First-principles data

HSE06 run on Sc2FeAg (P4/mmm), (110) surface, 8.8 Å film (remark: doubtful: it includes the strain energy of another functional's geometry) finished: specific surface energy = 1.75 J/m²
AM05 run on Co₇Ge₃Si₃Zr₄ (R3m, rhombohedral), neutral missing Zr atom (13-fold site), 34-atom cell (remark: doubtful: the average over energy may be far from the value at the Fermi level itself, and can even change the other way) finished: density of electronic states g(E) within roughly 0.4 eV on either side of the Fermi level = 0.559 states/eV per atom